TiNiSi2 (P4/nmm) was studied in PET-OMat-S (machine-learned potential), where its elastic constant C44 equals 115.6 GPa, its Poisson's ratio (Hill average) equals 0.221, its longitudinal speed of sound in a polycrystal equals 7.182 km/s, its transverse speed of sound in a polycrystal equals 4.301 km/s and its elastic Debye temperature equals 597.1 K.
PdZrSb2 (P4/nmm) was studied in PET-OMAD-S (machine-learned potential), where its elastic constant C44 equals 47.10 GPa, its Poisson's ratio (Hill average) equals 0.342, its longitudinal speed of sound in a polycrystal equals 4.174 km/s, its transverse speed of sound in a polycrystal equals 2.044 km/s and its elastic Debye temperature equals 249.7 K.
Within MACE-MPA-0+D3(BJ) (machine-learned potential), Li2BeGeSe4 (I-4) is found to have an elastic constant C44 of 33.11 GPa, a highest zone-centre vibration of the computed cell of 502.3 cm⁻¹, a Poisson's ratio (Hill average) of 0.318, a longitudinal speed of sound in a polycrystal of 4.167 km/s, a transverse speed of sound in a polycrystal of 2.153 km/s and an elastic Debye temperature of 260.4 K.
Within MACE-MPA-0 (machine-learned potential), Mn4ZnN3 (manganese zinc nitride) (P63/mmc, No. 194) is found to have an elastic constant C44 of 101.4 GPa and a Poisson's ratio (Hill average) of 0.190.
ordered Mg0.4Zn0.6Se (I-4m2, No. 119) was studied in PET-MAD-S 1.6 (machine-learned potential), where its elastic constant C44 equals 31.89 GPa, its Poisson's ratio (Hill average) equals 0.311, its longitudinal speed of sound in a polycrystal equals 4.442 km/s, its transverse speed of sound in a polycrystal equals 2.326 km/s and its elastic Debye temperature equals 268.2 K.
FeCoPtNi (R3m) was studied in MACE-MPA-0 (machine-learned potential) (remark: doubtful: the cell is unstable against strain in DFT), where its elastic constant C44 equals 56.98 GPa, its Poisson's ratio (Hill average) equals 0.327, its longitudinal speed of sound in a polycrystal equals 4.919 km/s, its transverse speed of sound in a polycrystal equals 2.493 km/s and its elastic Debye temperature equals 355.6 K.
the Y-Pd-Cu compound Y5PdCu4 (P4/mmm, No. 123) was studied in PET-OMAD-S (machine-learned potential), where its elastic constant C44 equals 35.55 GPa, its Poisson's ratio (Hill average) equals 0.308, its longitudinal speed of sound in a polycrystal equals 4.260 km/s, its transverse speed of sound in a polycrystal equals 2.244 km/s and its elastic Debye temperature equals 274.2 K.
the Sr-Mg-Zn compound SrMgZn (P-6m2, No. 187) was studied in MACE-MPA-0 (machine-learned potential), where its elastic constant C44 equals 20.32 GPa, its Poisson's ratio (Hill average) equals 0.247, its longitudinal speed of sound in a polycrystal equals 3.704 km/s, its transverse speed of sound in a polycrystal equals 2.148 km/s and its elastic Debye temperature equals 230.2 K.
HfW3N2 (P4mm) was studied in PET-OMat-S (machine-learned potential), where its elastic constant C44 equals 121.6 GPa and its Poisson's ratio (Hill average) equals 0.301.
Within r2SCAN, Li2CdSiTe4 (I-42m, No. 121) is found to have an elastic constant C44 of 13.33 GPa, a Poisson's ratio (Hill average) of 0.314, a longitudinal speed of sound in a polycrystal of 3.198 km/s, a transverse speed of sound in a polycrystal of 1.664 km/s and an elastic Debye temperature of 177.3 K.
Within PET-OMat-S (machine-learned potential), the Mg-Au-Cu compound Mg4Au5Cu (P4/mmm, No. 123) is found to have an elastic constant C44 of 49.03 GPa and a Poisson's ratio (Hill average) of 0.345.
Within SevenNet-0 (machine-learned potential), Ti2Ag5 (I4/mmm) is found to have an elastic constant C44 of 27.33 GPa, a Poisson's ratio (Hill average) of 0.408, a longitudinal speed of sound in a polycrystal of 3.772 km/s, a transverse speed of sound in a polycrystal of 1.486 km/s and an elastic Debye temperature of 191.9 K.
Within SevenNet-l3i5 (machine-learned potential), the Fe-Co compound Fe7Co (P-6m2, No. 187) is found to have an elastic constant C44 of 98.60 GPa, a Poisson's ratio (Hill average) of 0.301, a longitudinal speed of sound in a polycrystal of 6.582 km/s, a transverse speed of sound in a polycrystal of 3.509 km/s and an elastic Debye temperature of 527.6 K.
Within EAM (force field), the Ta-Co-Ni-Al compound Ta8Co3NiAl12 (R-3m, No. 166) (remark: doubtful: it relaxed to a cell whose proportions differ from the given one's by over 8%) is found to have an elastic constant C44 of 34.34 GPa, a highest zone-centre vibration of the computed cell of 452.4 cm⁻¹, an energy of mixing from Ta2NiAl3 and Ta2CoAl3 in the R-3m structure of -0.009 meV/atom, a Poisson's ratio (Hill average) of 0.368, a longitudinal speed of sound in a polycrystal of 4.477 km/s and a transverse speed of sound in a polycrystal of 2.047 km/s.
Within MACE-MPA-0 (machine-learned potential), Ni6SnTeSe (I4mm) is found to have an elastic constant C44 of 47.83 GPa, a Poisson's ratio (Hill average) of 0.326, a longitudinal speed of sound in a polycrystal of 4.455 km/s, a transverse speed of sound in a polycrystal of 2.265 km/s and an elastic Debye temperature of 308.6 K.
the Ru-Pt-Au compound RuPt2Au (R-3m, No. 166) was studied in PET-OMAD-S (machine-learned potential), where its elastic constant C44 equals 52.41 GPa, its Poisson's ratio (Hill average) equals 0.367, its longitudinal speed of sound in a polycrystal equals 4.215 km/s, its transverse speed of sound in a polycrystal equals 1.935 km/s and its elastic Debye temperature equals 263.0 K.